{"formula": "monoclinic hafnium oxide", "sg": "P21/c, no. 14", "case": "yttrium-for-hafnium substitution neighboring interstitial copper (Y(Hf)–Cu(i)), charge -1, spin 1/2, about C1 symmetry, nucleus: Hf with 7 O at 2.02 to 2.32 Å and 1 Cu at 2.57 Å, 2.57 Å from the atom with the most spin", "xc": "hybrid DFT (HSE06)", "remark": "this charge is never the stable one", "net spin on the atom (in its Voronoi cell) [electrons]": 0.148, "net s spin on the atom (in its PAW sphere) [electrons]": 0.002, "net p spin on the atom (in its PAW sphere) [electrons]": 0.004, "net d spin on the atom (in its PAW sphere) [electrons]": 0.131}
{"formula": "4H-SiC", "sg": "P63mc", "case": "Be on Si's site next to Mg on Si's site, on the hexagonal site of Si and the hexagonal site of Si, net spin 1 μB at charge -1 and 0 μB at charge -2, in a metastable form at charge -2", "xc": "HISS", "remark": "the spin is unsure", "mass-weighted displacement ΔQ between the charge states (-1/-2) [amu^½ Å]": 0.87, "largest displacement of an atom between the charge states (-1/-2) [Å]": 0.09}
{"formula": "hydroxylated (101) face of α-cristobalite SiO2 with 4.9 OH nm⁻² present as single silanols", "case": "band of the O-H stretch of hydrogen-bonded OH bonded to Si (the higher in wavenumber of 2 such; one mode per cell) at the reacting site after the step O-Ru(C5H5)(CO)2* + H2O → O-Ru(OH)(CO)2* + CpH (earlier: RuCpEt(CO)2 binds at O-H and loses Et as C2H6), in-plane cell area of 1.6 nm²", "xc": "DFT-PBEsol", "remark": "not checked against measurements; the product may have lower forms", "infrared intensity (per cell, field normal to the surface) [km/mol]": 0.0}
{"formula": "amorphous In-Zn oxide (In:Zn = 1:2)", "case": "Zn atom (bonded to 4 O; to 5 O without the defect; 2.44 Å from the defect) at an O vacancy holding two H (charge +2; as one H on metal and a hydroxyl; the missing O was bonded to 2 In and 2 Zn; nearest metals In at 2.1 Å, Zn at 2.1 Å, Zn at 2.4 Å, In at 2.8 Å and Zn at 3.0 Å)", "xc": "LAK on r2SCAN geometries", "remark": "such values missed their lab check; a learned potential made the glass", "quadrupole coupling C_Q of ⁶⁷Zn [MHz]": 32.8}
{"formula": "Si3H8* → SiH3SiH2* + SiH3* on I-precovered, Si-terminated NbSi2(10-12) (5.2 I/nm²)", "case": "in-plane cell area 1.53 nm²", "xc": "optB88-vdW//rev-vdW-DF2", "remark": "the same calculation in rev-vdW-DF2 missed its lab check on clean surfaces' barriers; the layer rearranges into a higher form than its reference, and a lower one may exist; an adsorbed state may be short-lived; DFT didn't follow the whole path", "reverse activation barrier from the separately adsorbed products [eV]": 2.00}
{"formula": "β-silicon nitride", "case": "germanium-for-silicon substitution neighboring a germanium-for-silicon substitution (Ge(Si)–Ge(Si)), charge -1, spin 1/2, about C1 symmetry, nucleus: Si with 4 N at 1.73 to 1.74 Å, 4.51 Å from the atom with the most spin", "xc": "PBEsol on HSE06 geometries", "remark": "this charge is never the stable one; the isotropic part lacks core polarization", "isotropic ²⁹Si hyperfine coupling a [MHz]": -25.5, "axial ²⁹Si hyperfine coupling b (A∥ = a + 2b) [MHz]": -0.90}
{"formula": "ferroelectric lithium niobate", "case": "iron-for-lithium substitution (Fe(Li))", "xc": "r2SCAN with HSE06 band edges", "remark": "less sure for a partly filled d or f shell; a lower state may be missing; an unsure finite-size correction; the carriers may be the host's own; a charge may not be stable; the host's gap is unsure; this method missed its lab check", "transition level above valence band (+7/+5) [eV]": 0.49, "transition level below conduction band (+7/+5) [eV]": 4.54}
{"formula": "tantalum disilicide", "sg": "P6222, no. 180", "case": "nitrogen trapped by the tantalum vacancy", "xc": "PBEsol on rescaled r2SCAN geometries", "remark": "not checked against measurements", "log10 of the vacancies per host atom needed to trap half of the N (100 °C)": -14.4, "log10 of the vacancies per host atom needed to trap half of the N (400 °C)": -8.3, "log10 of the vacancies per host atom needed to trap half of the N (800 °C)": -5.4}
{"formula": "dissociation step SiH3N(CH3)2(a) → N(CH3)2(a) + SiH3(a) on the Si-terminated Mo3Si(110) slab with extra Si preadsorbed at an areal density of 8.9 nm⁻²", "case": "in-plane cell area 1.35 nm²", "xc": "rev-vdW-DF2", "N-Si distance in the transition state (breaking bond) [Å]": 2.40, "magnitude of the transition state's imaginary frequency (rigid slab) [cm-1]": 153, "net Bader charge on the adsorbate in the transition state [e]": -0.38, "zero-point correction to the forward barrier [eV]": -0.05}
{"formula": "bare (-111) surface of monoclinic ZrO2", "case": "band of the Hf-O stretch of O bonded to Hf and two Zr (mixed with the skeletal bend at Zr bonded to seven O; one mode per cell) at the reacting site after the step HfCl4 → HfCl3* + Cl*, in-plane cell area of 1.3 nm²", "xc": "rev-vdW-DF2", "remark": "not checked against measurements; the product may have lower forms", "infrared intensity (per cell, field normal to the surface) [km/mol]": 100}
{"formula": "reaction Ru(Me-amd)2(CO)2* → Ru(Me-amd)(CO)2* + Me-amd* on Ru(0001) precovered with 15.7 Zn per nm²", "case": "1.59 nm² cell, Me-amd: N,N'-dimethylacetamidinate", "xc": "r2SCAN+rVV10//rev-vdW-DF2", "remark": "the same calculation in rev-vdW-DF2 missed its lab check on clean surfaces' barriers; DFT didn't follow the whole path", "activation barrier from the adsorbed reactant [eV]": 0.33, "energy of the transition state relative to the gas-phase reactant [eV]": -0.44}
{"formula": "Ir(EtCp)(cod) adsorbed on Ir(111) precovered with 3.7 CO per nm²", "case": "1.61 nm² cell, cod: 1,5-cyclooctadiene", "xc": "rev-vdW-DF2", "remark": "this method missed its lab check on clean surfaces; it binds differently on the clean surface", "change in adsorption energy from the clean surface (positive if weaker) [eV]": -0.06}